First-principles data

orthorhombic CsEuScF7 (Cmcm) was studied in r2SCAN+rVV10 (remark: the magnetic order is undecided), where its largest atom-resolved magnetic moment equals 5.88 μ_B and its saturation magnetization equals 0.42 T.

orthorhombic W3O5 (Cmcm) was studied in DFT-r2SCAN, where its formation enthalpy equals -1.66 eV/atom.

CuMoO4 (C2/c) was studied in r2SCAN+U, where its energy gain of the most stable altermagnetic configuration over the lowest non-altermagnetic one equals -1.6 meV per magnetic atom.

trigonal Cu2Zn3O4 (P-3m1) was studied in DFT-r2SCAN, where its crystallographic density Dx equals 5.80 g/cm^3, its formation energy ΔEcp relative to the most competing phases equals 71 meV atom⁻¹ and its energy of cohesion equals 3.81 eV/atom.